First-principles data

[DFT-HSE06] Ag5CoSn2 (space group R3m): density of states within about 0.2 eV of the Fermi energy = 0.203 states/eV per atom, near-E_F spin polarization = -3.44 %, max. atomic spin moment m_s = 2.055 μB
[r2SCAN+D3(BJ)] 1T-platinum diselenide (space group P-3m1, #164): density of states within about 0.2 eV of the Fermi energy = 0.161 states/eV per atom, ⟨v_F⟩ = 3.409 10⁵ m/s
[DFT-PBEsol] Co3Pd (space group Pmmn, #59), on the lattice of Co3Ni: density of states within about 0.2 eV of the Fermi energy = 0.670 states/eV per atom, near-E_F spin polarization = -56.65 %, max. atomic spin moment m_s = 1.690 μB
[DFT-HSE06] Ti2MoGe6 (space group C222, #21), +1% biaxial strain in the (001) plane: density of states within about 0.2 eV of the Fermi energy = 0.239 states/eV per atom, elastic strain energy = 3.027 meV/atom, mean in-plane stress (negative in compression) = 3.110 GPa
[WC] CaSc2FeS6 (space group R-3, #148): density of states within about 0.2 eV of the Fermi energy = 0.538 states/eV per atom, near-E_F spin polarization = -89.60 %, max. atomic spin moment m_s = 1.549 μB
[DFT-PBEsol] FeRhPdGa (space group F-43m, #216): density of states within about 0.2 eV of the Fermi energy = 0.985 states/eV per atom, ⟨v_F⟩ = 2.254 10⁵ m/s, near-E_F spin polarization = -67.71 %, max. atomic spin moment m_s = 2.999 μB
[WC] SrScAg2Ga2 (space group P-3m1): density of states within about 0.2 eV of the Fermi energy = 0.526 states/eV per atom
[DFT-PBEsol] β′-CuZn: density of states within about 0.2 eV of the Fermi energy = 0.245 states/eV per atom, ⟨v_F⟩ = 13.53 10⁵ m/s, G_Hill = 38.23 GPa, polycrystalline Young's modulus (Hill) = 104.8 GPa, stiffness matrix element C11 = 144.3 GPa, stiffness matrix element C12 = 130.9 GPa [experiment: shear modulus = 36.9 GPa (298 K, Hill average of single-crystal elastic constants, ultrasonic), C11 = 129.1 GPa (bcc, single crystal, ordered), C12 = 109.1 GPa (beta-brass, single crystal, 298 K, ultrasonic pulsing); CuZn (bcc): Young's modulus = 98.067 GPa (polycrystal)]
[DFT-r2SCAN] Y2RuNiGe4 (space group Amm2, #38): density of states within about 0.2 eV of the Fermi energy = 0.466 states/eV per atom, G_Hill = 27.95 GPa, polycrystalline Young's modulus (Hill) = 77.30 GPa, ν_H = 0.383, longitudinal sound velocity v_l (polycrystalline) = 4.558 km s⁻¹, polycrystalline transverse sound velocity = 1.988 km s⁻¹
[r2SCAN+D3(BJ)-ATM] Pd5Ag (space group C2/m, #12), -1% biaxial strain in the (001) plane: density of states within about 0.2 eV of the Fermi energy = 1.561 states/eV per atom, elastic strain energy = 2.746 meV/atom, mean in-plane stress (negative in compression) = -3.095 GPa
[DFT-r2SCAN] Cd3Sn2Se2Te3 (space group C2/m, #12): density of states within about 0.2 eV of the Fermi energy = 0.078 states/eV per atom, G_Hill = 21.82 GPa, polycrystalline Young's modulus (Hill) = 55.53 GPa, ν_H = 0.272, longitudinal sound velocity v_l (polycrystalline) = 3.242 km s⁻¹, polycrystalline transverse sound velocity = 1.813 km s⁻¹
[optPBE-vdW] YCrFeCoC (space group Pmmm), -3% biaxial strain in the (001) plane: density of states within about 0.2 eV of the Fermi energy = 0.789 states/eV per atom, near-E_F spin polarization = -22.25 %, max. atomic spin moment m_s = 1.221 μB